Calculated properties

α-quartz SiO2(0001) surface (space group P3121, trigonal), 7.3 Å thick film by SevenNet-0 (machine-learned potential) => surface energy 2.21 J/m2; vs experiment: SiO2 (quartz, P3121): mean surface energy 0.78 J/m² (powder)
Ir3Rh(100) surface (space group I4/mmm, tetragonal), 5.7 Å thick film by PET-MAD-S 1.6 (machine-learned potential) => surface energy 2.91 J/m2
B2 MgAu (space group Pm-3m), (110) surface, 18.7 Å film by GGA-PBEsol (remark: doubtful: it includes the strain energy of another functional's geometry) => surface energy 0.97 J/m2
FeTeS(100) surface (space group Pmn21, orthorhombic), 3.6 Å thick film by SevenNet-l3i5 (machine-learned potential) => surface energy 0.44 J/m2
GaAlN2(010) surface (space group Pmc21, orthorhombic), 11.0 Å thick film by GGA-PBEsol (remark: doubtful: it includes the strain energy of another functional's geometry) => surface energy 1.91 J/m2
AuBe (space group P213), (001) surface, 9.3 Å film by AM05 (remark: doubtful: it includes the strain energy of another functional's geometry) => surface energy 1.31 J/m2
Te(001) surface (space group Pm-3m, cubic), 12.8 Å thick film by r²SCAN (remark: doubtful: it includes the strain energy of another functional's geometry) => surface energy 0.17 J/m2
ferroelectric orthorhombic HfO2(100) surface, 5.2 Å thick film by PET-MAD-S 1.6 (machine-learned potential) => surface energy 1.41 J/m2
CoCu3 (space group Fm-3m), (110) surface, 8.1 Å film by EAM (force field) => surface energy 1.56 J/m2
CoAl6(100) surface (space group C2/m, monoclinic), 8.6 Å thick film by GGA-PBEsol (remark: doubtful: it includes the strain energy of another functional's geometry) => surface energy 1.02 J/m2
TaPbS2(11-20) surface (space group P63/mmc, hexagonal), 8.2 Å thick film by MACE-MPA-0 (machine-learned potential) => surface energy 0.98 J/m2
tetragonal SiS2 (space group I-42d), (110) surface, 13.3 Å film by MACE-MPA-0 (machine-learned potential) => surface energy 0.45 J/m2
K2ClBr(11-20) surface (space group R-3m, rhombohedral), 6.8 Å thick film by GGA-PBEsol => surface energy 0.26 J/m2
AlBP2 (space group Cm), (010) surface, 6.6 Å film by GGA-PBEsol => surface energy 1.03 J/m2
MgZn3O4(010) surface (space group Amm2, orthorhombic), 3.9 Å thick film by AM05 => surface energy 3.04 J/m2
ThCu2Si2(100) surface (space group P4/nmm, tetragonal), 6.1 Å thick film by GGA-PBEsol => surface energy 1.68 J/m2
Zr3CN2 (space group P-3m1), (10-10) surface, 11.3 Å film by DFT-LDA (remark: doubtful: it includes the strain energy of another functional's geometry) => surface energy 3.16 J/m2
SrSO3(010) surface (space group P21/m, monoclinic), 7.9 Å thick film by GGA-PBEsol => surface energy 0.59 J/m2
matlockite-type BaFI(100) surface (space group P4/nmm, tetragonal), 4.6 Å thick film by GGA-PBE => surface energy 0.21 J/m2
HfMoC (space group P3m1), (11-20) surface, 6.3 Å film by MACE-MPA-0 (machine-learned potential) => surface energy 2.48 J/m2
In3GaN3As(11-20) surface (space group P3m1, trigonal), 5.4 Å thick film by revPBE+D3(BJ) (remark: doubtful: it includes the strain energy of another functional's geometry) => surface energy 1.00 J/m2
BaSrCuO2Br(11-20) surface (space group R3m, rhombohedral), 8.2 Å thick film by DFT-LDA => surface energy 0.64 J/m2
In3Ga2P4As(010) surface (space group Imm2, orthorhombic), 4.1 Å thick film by r²SCAN (remark: doubtful: it includes the strain energy of another functional's geometry) => surface energy 0.59 J/m2
TaTe4(100) surface (space group P4/mcc, tetragonal), 19.9 Å thick film by r²SCAN => surface energy 0.11 J/m2